CuZn2GaS4 [I-42m]
functional: r2SCAN meta-GGA
shear modulus: 37 GPa
Young's modulus: 97 GPa

BiMg$_{2}$V$_{3}$O$_{12}$ [C2/c, #15]
functional: r2SCAN+U
shear modulus: 47 GPa
Young's modulus: 116 GPa